Computed values

At the r²SCAN+rVV10 level, the reaction O-H* + AlMe2(OiPr) → O-AlMe(OiPr)* + CH4 (AlMe2(OiPr) = isopropoxodimethylaluminium) on amorphous SiO₂ with 4.1 OH per 100 Å² of surface (1.45 nm² cell) (remark: this method missed its lab check on barriers; one patch of a glass that a learned potential made; the slab has a lower form) shows a transition-state energy referenced to the reactants at infinite separation of -1.22 eV. According to optB88-vdW//r²SCAN+rVV10, the reaction Ta(NMe2)5 → Ta(NMe2)4* + NMe2* (Ta(NMe2)5 = pentakis(dimethylamido)tantalum) at a full inhibitor layer of acetylacetone (enol) (bound by Hacac → C5H7O2* + ½ H2; 2.5 per nm²), less one molecule per cell, on bare Ru(0001) (1.57 nm² cell) (remark: not checked against measurements) has a transition-state energy referenced to the reactants at infinite separation of 1.37 eV, a ΔE‡ (from the adsorbed state) of 2.64 eV and a ΔE_TS, inhibited minus uninhibited surface, each at its best site of 2.91 eV. According to optB88-vdW//r²SCAN+rVV10, the reaction [C4H3S]* + Ru(tmm)(CO)3 → [C4H3S]Ru(tmm)(CO)2* + CO (Ru(tmm)(CO)3 = tricarbonyl(trimethylenemethane)ruthenium) at a full inhibitor layer of thiophene (bound by thiophene → C4H3S* + ½ H2; 3.9 per nm²) on clean TiN(100) (1.78 nm² cell) (remark: not checked against measurements) has a transition-state energy referenced to the reactants at infinite separation of 0.88 eV, a ΔE‡ (from the adsorbed state) of 1.74 eV, a reaction energy with the products still adsorbed, referenced to the separated reactants of 0.56 eV and an overall reaction energy, separated reactants to separated products of 0.59 eV. According to r²SCAN+rVV10, the reaction O-H* + MoO2Cl2 → O-MoO2Cl* + HCl at a full inhibitor layer of (dimethylamino)trimethylsilane (bound by SiMe3(NMe2) + H* → SiC3H9* + C2H7N; 2.0 per nm²), less one molecule per cell, on beta-Si₃N₄ (0001) with 6.0 OH and 6.0 NH groups per nm² (1.50 nm² cell) (remark: not checked against measurements; the slab has a lower form) has a transition-state energy referenced to the reactants at infinite separation of -0.04 eV, a ΔE‡ (from the adsorbed state) of 0.72 eV, a reaction energy with the products still adsorbed, referenced to the separated reactants of -0.36 eV and an overall reaction energy, separated reactants to separated products of -0.07 eV. At the PBE0-D3(BJ) on r²SCAN+rVV10 geometries level, the reaction B-O + NH3 → B-NH2 + H-O of one molecule with one B-O bond in Si₃₀B₈O₇₂ model of borosilicate glass with four B for every 15 Si (at one 1.37 Å bond picked for a low transition state, with the attacked B bonded to 3 O, and the leaving O to 1 B and 1 Si at an angle of 124° to the bond) (remark: barely checked against measurements; the glass is a bond-switching model; probably about 0.2 eV too low, to judge by coupled cluster on molecules) shows a TS energy (relative to the isolated molecule and bare glass) of 0.32 eV and an E_act with respect to the molecule's most favorable state next to the bond of 1.39 eV. According to optB88-vdW//r²SCAN+rVV10, the reaction O-H* + Ru(EtCp)2 → O-Ru(EtCp)* + EtCpH (Ru(EtCp)2 = bis(ethylcyclopentadienyl)ruthenium) at a full inhibitor layer of acetylacetone (enol) (bound by Hacac + OH* → C5H7O2* + H2O; 3.3 per nm²) on amorphous HfO2 with 6.7 OH per nm² (1.19 nm² cell) (remark: not checked against measurements; a higher saddle may lie on the way; a surface atom is drawn up, over an unknown barrier; an unconfirmed saddle; one patch of a glass that a learned potential made) has a transition-state energy referenced to the reactants at infinite separation of 2.98 eV and a ΔE_TS, inhibited minus uninhibited surface, each at its best site of 2.58 eV. According to r²SCAN+rVV10, the reaction AlEt3 → C6H14Al* + H* (by C-H scission; AlEt3 = triethylaluminium) on bare W(110) (1.13 nm² cell) (remark: this method missed its lab check on barriers; a lower path may exist) has a transition-state energy referenced to the reactants at infinite separation of -2.38 eV. According to r²SCAN+rVV10, the reaction O-H* + Ru(EtCp)2 → O-Ru(EtCp)* + EtCpH (Ru(EtCp)2 = bis(ethylcyclopentadienyl)ruthenium) at a full inhibitor layer of bis(dimethylamino)dimethylsilane (bound by SiMe2(NMe2)2 + H* → SiC4H12N* + C2H7N; 2.0 per nm²), less one molecule per cell, on amorphous TiO₂ with 4.1 OH per 100 Å² of surface (1.46 nm² cell) (remark: not checked against measurements; from a constrained structure, not a true saddle; one patch of a glass that a learned potential made) has a transition-state energy referenced to the reactants at infinite separation of 0.24 eV, a ΔE‡ (from the adsorbed state) of 1.25 eV and a ΔE_TS, inhibited minus uninhibited surface, each at its best site of -0.16 eV. At the r²SCAN+rVV10 level, the reaction [C4H9S]* + Hf(NEtMe)4 → NEtMe* + [C4H9S]Hf(NEtMe)3* (Hf(NEtMe)4 = tetrakis(ethylmethylamido)hafnium) at a full inhibitor layer of butanethiol (bound by BuSH → C4H9S* + ½ H2; 6.1 per nm²), less one molecule per cell, on bare Cu(111) surface (1.48 nm² cell) (remark: not checked against measurements; a higher saddle may lie on the way; a surface atom is drawn up, over an unknown barrier; an inhibitor lifts off the surface, over an unknown barrier; an unconfirmed saddle) shows a transition-state energy referenced to the reactants at infinite separation of 2.17 eV and a ΔE‡ (from the adsorbed state) of 2.85 eV. At the r²SCAN+rVV10 level, the reaction GaMe3 → C3H8Ga* + H* (by C-H scission; GaMe3 = trimethylgallium) at a full inhibitor layer of (dimethylamino)trimethylsilane (bound by SiMe3(NMe2) → SiC5H14N* + ½ H2; 2.0 per nm²) on bare Mo(110) (1.54 nm² cell) (remark: not checked against measurements; other bonds change too; the inhibitors move aside, over an unknown barrier; the top may be a constrained point on the way into the layer) shows a transition-state energy referenced to the reactants at infinite separation of 0.17 eV and a ΔE_TS, inhibited minus uninhibited surface, each at its best site of 1.67 eV. According to PBE0-D3(BJ) on r²SCAN+rVV10 geometries, the reaction Si-H + HCl → Si-Cl + H2 of one molecule with one Si-H bond in hydrogenated amorphous silicon carbide (SiC:H) with 42% H (modelled as Si40C44H60) (at one 1.51 Å bond picked as typical, with the attacked Si bonded to 1 H and 3 C, and the leaving H to 1 Si) (remark: barely checked against measurements; the glass is a bond-switching model; probably about 0.2 eV too low, to judge by coupled cluster on molecules) has a TS energy (relative to the isolated molecule and bare glass) of 1.57 eV and an E_act with respect to the molecule's most favorable state next to the bond of 1.55 eV. According to HSE06-D3(BJ)//r²SCAN+rVV10 with a ωB97M-V cluster correction, the reaction SiH2(g) + Cl* → SiH2Cl* (insertion in a surface bond) at a surface Si atom that is rebonded to a step on chlorine-covered silicon (001)-2×1 surface containing rebonded SB steps (4.73 nm² cell) (remark: not checked against measurements; a higher saddle may lie on the way; a structure isn't fully relaxed) has an apparent barrier referenced to separated reactants of -0.50 eV. At the rev-vdW-DF2//r²SCAN+rVV10 level, the reaction OH* + aniline → NHPh* + H2O (surface group's replacement) on hydroxylated wurtzite ZnO(0001), with 5.6 bridging OH per nm² (1.08 nm² cell) (remark: not checked against measurements; the polar slab has an unscreened field; the product isn't quite the equation's) shows an apparent barrier referenced to separated reactants of -1.11 eV and a reverse activation barrier measured from the adsorbed final state of 0.01 eV. At the rev-vdW-DF2 on r²SCAN+rVV10 geometries level, the reaction Si-O + H2 → Si-H + H-O of one molecule with one Si-O bond in methylated silica glass (SiCOH) with three Si atoms for every two methyl groups (simulation cell Si₂₇C₁₈O₄₅H₅₄) (at one 1.63 Å bond picked for a low product, with the attacked Si bonded to 3 O and 1 C, and the leaving O to 2 Si at an angle of 140° to the bond) (remark: barely checked against measurements; the glass is a bond-switching model; probably about 0.2 eV too low, to judge by coupled cluster on molecules) shows a TS energy (relative to the isolated molecule and bare glass) of 2.38 eV and an E_act with respect to the molecule's most favorable state next to the bond of 2.50 eV. At the r²SCAN+rVV10 level, the reaction N-H* + HfCl4 → N-HfCl3* + HCl on amorphous Si2N2O with 1.7 NH2, 3.4 OH and 3.4 NH per nm² (1.18 nm² cell) (remark: this method missed its lab check on barriers; a lower path may exist; its edge-sharing tetrahedra may be unusually reactive; one patch of a glass that a learned potential made; the slab has a lower form) shows a transition-state energy referenced to the reactants at infinite separation of -0.27 eV. According to rev-vdW-DF2//r²SCAN+rVV10, the reaction O-H* + MoO2Cl2 → O-MoO2Cl* + HCl at a full inhibitor layer of trimethoxy(propyl)silane (bound by Si(nPr)(OMe)3 + H* → SiC5H13O2* + CH4O; 1.6 per nm²), less one molecule per cell, on amorphous Ta₂O₅ with 4.7 OH per 100 Å² of surface (1.27 nm² cell) (remark: not checked against measurements; an unconfirmed saddle; one patch of a glass that a learned potential made; the slab has a lower form) has a transition-state energy referenced to the reactants at infinite separation of -0.38 eV, a ΔE‡ (from the adsorbed state) of 0.60 eV and a ΔE_TS, inhibited minus uninhibited surface, each at its best site of 0.75 eV.